First-principles data

CuAlW2O8 (P-3m1) was studied in PBEsol, where its formation enthalpy equals -2.03 eV per atom.
Within MS0, Sn2InNi9 (P4/mmm, No. 123) (remark: doubtful: it includes the strain energy of another functional's geometry) is found to have a formation enthalpy of -0.13 eV per atom.
Within HSE06, PbCu6 (R-3m, No. 166) is found to have a density of electronic states g(E) within roughly 0.2 eV on either side of the Fermi level of 0.229 states/eV per atom, an elastic constant C11 of 166.1 GPa, an elastic constant C12 of 76.28 GPa, an elastic constant C13 of 74.06 GPa, an elastic constant C33 of 102.1 GPa and an elastic constant C44 of 22.15 GPa.
Within LDA, SbSe2 (C2/m, No. 12) (+2% equibiaxial strain in (001)) is found to have a calculated bandgap energy of 0.64 eV.